When the SiCl3CH2CHCH2* → SiCl2CH2CHCH2* + Cl* step on the Si-terminated IrSi(011) slab (axes b < a < c) is calculated with RPBE//rev-vdW-DF2, the energy barrier for the surface reaction from the adsorbed initial state is 1.28 eV and the E_TS relative to the gas-phase reactant is 1.19 eV. When the reaction SiH* → H* + Si* on Si-terminated HfSi(210) (axes b < c < a) is calculated with r2SCAN+rVV10//rev-vdW-DF2 (remark: the same calculation in rev-vdW-DF2 missed its lab check), the energy barrier for the surface reaction from the adsorbed initial state is 0.29 eV. When the reaction N2H4* → 2 NH2* on Ru(0001) precovered with 1.3 PhEt per nm² (1.59 nm² cell, PhEt: ethylbenzene) is calculated with RPBE//rev-vdW-DF2, the energy barrier for the surface reaction from the adsorbed initial state is 0.32 eV and the E_TS − E(separately adsorbed products) is 1.98 eV. We ran rev-vdW-DF2 on the reaction cyclo[C(CH2CH3)CH2CH2CHCH]* → EtCpH* + H* on Ru/Si-terminated CsCl-type RuSi(110) (EtCpH: 1-ethylcyclopentadiene) (remark: this method missed its lab check) and found that its energy barrier for the surface reaction from the adsorbed initial state is 0.76 eV. When the reaction AlH2(dmap)* → AlH2* + dmap* on Cu(111) (dmap: 1-dimethylamino-2-propoxide) is calculated with r2SCAN+rVV10//rev-vdW-DF2 (remark: the same calculation in rev-vdW-DF2 missed its lab check; only an estimate, as no saddle converged; further bonds break past the saddle), the energy barrier for the surface reaction from the adsorbed initial state is 2.12 eV and the E_TS relative to the gas-phase reactant is -0.01 eV. We ran RPBE//rev-vdW-DF2 on the loss of one Br atom from adsorbed CH3Br to the Al/Sc-terminated Al3Sc(111) surface, leaving CH3* and Br* and found that its energy barrier for the surface reaction from the adsorbed initial state is 0.45 eV and its E_TS relative to the gas-phase reactant is 0.31 eV. When the formation of TiN* and H* from adsorbed TiHN on (100)-oriented TiN with N/Ti surface termination is calculated with rev-vdW-DF2 (remark: this method missed its lab check), the energy barrier for the surface reaction from the adsorbed initial state is 1.39 eV. We ran rev-vdW-DF2 on the reaction CH3C* → CH3* + C* on Mo(110) (remark: this method missed its lab check) and found that its energy barrier for the surface reaction from the adsorbed initial state is 1.43 eV.